Simulation summary

With r2SCAN, we obtain for Si on Hf's site next to Zr on Hf's site in monoclinic HfO2 (P21/c) (charge 0) an atoms-in-molecules (AIM) charge of one oxygen atom 1.0 Å from the defect's center of -1.51 e, an atoms-in-molecules (AIM) charge of one oxygen atom 1.6 Å from the defect's center of -1.30 e, a Bader charge of one O atom 2.7 Å from the defect center (lower value of the 2 types at that distance) of -1.47 e, a partial charge q from Bader analysis of one O atom 2.7 Å away from the defect center, the higher in signed value of 2 types there of -1.28 e, a Bader charge of one O atom 2.9 Å from the defect center (lower value of the 2 types at that distance) of -1.46 e and a partial charge q from Bader analysis of one O atom 2.9 Å away from the defect center, the higher in signed value of 2 types there of -1.31 e.